| compound | symmetry | case | functional | remark | result |
|---|---|---|---|---|---|
| PoTb | Fm-3m, cubic | - | r²SCAN+SOC | - | density of states within about 0.2 eV of the Fermi energy 1.946 states/eV per atom; highest spin magnetic moment among all atomic sites 5.549 Bohr magnetons; magnitude of the largest atomic orbital magnetic moment 0.818 Bohr magnetons |
| Cl$_4$HgK$_2$ | C2/m, monoclinic | (010) face, 4.2 Å thin film | TASK | - | conduction band minimum below the vacuum level 2.86 eV |
| B$_4$Ti$_3$ | C2/m, monoclinic | Al$_{\mathrm{B}}$ center (3-fold site), site fraction 1/20 | GGA-PBEsol | - | density of states within about 0.4 eV of the Fermi energy 0.402 states/eV per atom |
| Cr$_4$S$_8$Sn | F-43m, cubic | - | HSE | doubtful | calculated E$_{gap}$ 0.39 eV |
| ZrTi2N3 | P-3m1 | Hf substituting for Zr, 1 in 8 | optB88-vdW | - | density of states within about 0.4 eV of the Fermi energy 0.398 states/eV per atom |
| Co$_2$PtRh | - | slab cut parallel to the (100) plane, about 7 Å thick, with aluminum in place of the outermost cobalt | GGA-PBEsol | - | nearest-neighbor distance averaged over all atoms 2.501 Å; thickness excluding van der Waals radii 5.669 Å; nearest-neighbour separation between a substitutional atom and the host film 2.466 Å |
| AlInP$_2$ | Cm, monoclinic | V$_{\mathrm{In}}^{0}$ center (site 3 of 3), vs. pure elements, 36 atoms/cell | DFT-LDA | doubtful: it includes the strain energy of another functional's geometry | energy of formation 3.24 eV |
| AsLi$_3$ | P6$_3$/mmc, hexagonal | (0001) face, 11.7 Å thin film | GW (G₀W₀@r²SCAN) | - | calculated E$_{gap}$ 2.32 eV |
| AuNiPtZn$_3$Zr$_3$ | P3, trigonal | Au$_{\mathrm{Zr}}^{0}$ center, 27-atom supercell | GGA-PBEsol | - | density of states within about 0.4 eV of the Fermi energy 0.597 states/eV per atom |
| HfKO$_3$ | C2/c, monoclinic | (010) face, 11.4 Å thin film | HSE | - | conduction band minimum below the vacuum level 1.83 eV |
| ZrNiAl-type LaPdSn | - | (10-10) face, 6.6 Å thin film | GGA-PBEsol | - | specific surface energy 1.22 J m⁻² |
| VTaO4 | I41md | - | r²SCAN+D3(BJ)-ATM | - | highest spin magnetic moment among all atomic sites 1.622 Bohr magnetons |
| Ag$_6$O$_8$SSi | I4$_1$/amd, tetragonal | Se$_{\mathrm{Ag}}$ center (5-fold site), site fraction 1/12 | HSE | doubtful | calculated largest E$_g$ near the Fermi energy 1.070 eV |
| Ba5Se2S2Te | Immm | - | GGA-PBEsol | - | E$_{form}$ -1.99 eV/atom |
| Pd3Cu | Pm-3m | (311) surface, 11.5 Å film | HISS | - | calculated E$_{gap}$ 0.00 eV |
| Y2CuAl3 | Cm | (010) surface, 8.9 Å film | HSE | - | calculated E$_{gap}$ 0.00 eV |